Calculated properties

With PBEsol, we obtain for the P21/c monoclinic phase of HfO2 with Mg dopants on 6.25% of cation sites and Nb co-dopants on 12.5% (σ = 0, single SQS configuration, Hf26Nb4Mg2O64) (remark: not checked against measurements) a shortest lattice parameter of the pseudocubic cell of 5.071 Å, a second-longest pseudocubic lattice parameter of 5.154 Å and a length of the longest pseudocubic cell edge of 5.251 Å.